| Formula | System | Method | Remark | NQCC C_Q for Ga-71 [MHz] | Asymmetry parameter η of the electric field gradient tensor |
|---|---|---|---|---|---|
| amorphous form of InGaZnO$_4$ | Ga atom (bonded to 4 O; 3.02 Å from the defect) at an O vacancy (charge +2; the missing O was bonded to 1 In, 1 Ga and 2 Zn; nearest metals Zn at 2.2 Å, Zn at 2.4 Å, In at 2.4 Å, Ga at 3.0 Å and In at 3.6 Å) | DFT (r2SCAN) | such values missed their lab check; a learned potential made the glass; includes a lasting rearrangement of the glass | 32.9 | 0.30 |
| amorphous form of Ga$_2$O$_3$ | Ga atom (bonded to 5 O; 2.49 Å from the defect) at interstitial H (charge +1; as a hydroxyl; nearest metals Ga at 2.3 Å, Ga at 2.4 Å, Ga at 2.5 Å, Ga at 2.7 Å and Ga at 3.1 Å) | DFT (r2SCAN) | such values missed their lab check; a learned potential made the glass | 21.7 | 0.18 |